Calculated properties

compound; case; method; shortest Si-Ru distance [Å]; Bader charge of the Si solute [e]; expansion normal to the boundary, relative to the clean one [Å]
Si solute at the (10-13)[1-210] STGB in hcp Ru; solute in place of Ru, solute density per area 2.25 nm⁻²; r2SCAN; 2.43; 0.46; -0.04